Calculated properties

Crystal & Space group & System & Method & Result \\
\hline
W-Pt compound WPt5 & P4/mmm, no. 123 & pressurized to 10 GPa & r2SCAN & relative change in volume ΔV/V0 -3.260 % \\
As3 Ca3 Mg6 P1 Sb2 & P31m, no. 157 & - & PET-MAD-S 1.6 (machine-learned potential) & formation enthalpy -1.04 eV/atom \\